Computed values

- α-Al2O3 [R-3c]: optB88-vdW E$_{form}$ -3.34 eV/atom; vs measured: formation enthalpy = -399.09 kcal/mol (corundum (α), 298 K)
- Fe2P-type Pt$_2$Ge: PET-OMat (a learned potential that was trained on PBE), at its own relaxed structure and not DFT's E$_{form}$ -0.35 eV/atom
- Heusler Pd2TiSn [Fm-3m]: HSEsol E$_{form}$ -0.77 eV/atom
- cubic NiSe$_2$: vdW-DF3-opt2 E$_{form}$ -0.29 eV/atom; vs measured: formation enthalpy = -0.399 eV/atom (298.15 K, direct reaction calorimetry)